First-principles data

Task: estimate the r2SCAN+rVV10 result for the reaction N-H* + RuCp2 → N-Ru(C5H5)* + CpH (first ligand exchange) on β-Si3N4(0001) substrate with reactive-site densities of 6.0 NH2/nm² and 6.0 NH/nm² (cell cross-section 1.50 nm² parallel to the surface) (remark: this method missed its lab check on barriers).
Answer: forward reaction barrier from the adsorbed state 2.60 eV, transition state energy with respect to the isolated reactants 2.02 eV, activation energy of the reverse reaction starting from the adsorbed products 0.60 eV and overall energy barrier including desorption (largest rise from any state to a later one) 3.30 eV

Q: What does r2SCAN+rVV10 give for the reaction [C6H5N]H* + Ru(EtCp)2 → [C6H5N]Ru(EtCp)* + EtCpH (Ru(EtCp)2 = bis(ethylcyclopentadienyl)ruthenium) at a full inhibitor layer of aniline (bound by aniline + OH* → C6H6N* + H2O; 3.9 per nm²), less one molecule per cell, on amorphous Ta2O5 with 4.7 OH per nm² (1.27 nm² cell) (remark: not checked against measurements; crowded by its periodic images; one patch of a glass that a learned potential made; the slab has a lower form)?
A: The transition-state energy relative to the adsorbed state is 2.71 eV.